Calculated properties

We ran DFT (r2SCAN) on cubic BAs and found that its theoretical direct gap Eg^dir is 3.44 eV. In the lab, it shows a smallest direct gap of 4.12 eV (298 K, ellipsometry).
We ran hybrid DFT (HSE06) on tetragonal lithium copper tantalum telluride (Li2CuTaTe4) (P-42m, no. 111) and found that its theoretical electronic band gap is 2.1 eV.
When monoclinic cesium rubidium lead germanide (Cs3RbPb2Ge2) (C2, no. 5) is calculated with DFT (r2SCAN), the V/N is 45 Å3/atom.
We ran r2SCAN+rVV10 on Cd8SbAsP2I4 (C2) and found that its V/N is 35 Å3/atom.
When the (001) surface plane of tetragonal sodium lithium thallium antimonide (NaLiTlSb) (P4/nmm, no. 129) is calculated with DFT (r2SCAN), the surface formation energy is 0.4 J m-2.
We ran r2SCAN+rVV10 on orthorhombic CdZn3Sb2Te3 (P222_1, no. 17) and found that its V/N is 31 Å3/atom.
When tetragonal Ag3SbTe4 (I-42m, no. 121) (temperature: 300, bands: hse06, doping: 20) is calculated with Boltzmann transport with scattering in proportion to the density of states (r2SCAN's bands fitted to HSE06's, with spin-orbit coupling), the Seebeck coefficient at 300 K and an electron concentration of 10²⁰ cm⁻³ with a scattering rate proportional to the density of states is -20 μV K⁻¹ and the S (p = 10²⁰ cm⁻³, T = 300 K, τ⁻¹ ∝ DOS) is 39 μV K⁻¹.
When the (110) surface plane of tetragonal tantalum arsenide (Ta5As4) (I4/m, no. 87) is calculated with r2SCAN+rVV10, the work function Φ is 4.1 eV.
We ran DFT (r2SCAN) on hexagonal cobalt beryllium boride (CoBe6B2) (P-62m, no. 189) and found that its V/N is 8 Å3/atom.
When tetragonal ZnB2Se4 (I-4, no. 82) is calculated with DFT (r2SCAN), the rigidity modulus is 45 GPa and the Young's modulus E is 111 GPa.
We ran hybrid DFT (HSE06) on monoclinic YAsO3 (C2/c, no. 15) and found that its theoretical direct gap Eg^dir is 4.53 eV and its theoretical SOC-corrected band gap is 4.45 eV.
When orthorhombic potassium indium phosphide (K3InP2) (Ibam, no. 72) (temperature: 300) is calculated with Boltzmann equation in r2SCAN+rVV10, the isotropic average of the lattice thermal conductivity tensor at 300 K (Boltzmann transport, r2SCAN meta-GGA) is 1.16 W/(m K), the lattice thermal conductivity along the least conductive direction at 300 K (BTE, r2SCAN) is 1.04 W/(m K), the anisotropy factor κ_lat(max)/κ_lat(min) at T = 300 K from the BTE with the r2SCAN meta-GGA is 1.26, the mean relative phonon linewidth at 300 K (dispersion-corrected r2SCAN) is 3.8 % and the wave-like tunneling fraction of the lattice thermal conductivity at 300 K from r2SCAN with van der Waals corrections is 13 %.